DFT results

1. Ba8Bi2AsP [Amm2]: PBEsol near-Fermi-level density of states (DOS, window half-width ≈ 0.4 eV) 0.619 states/eV per atom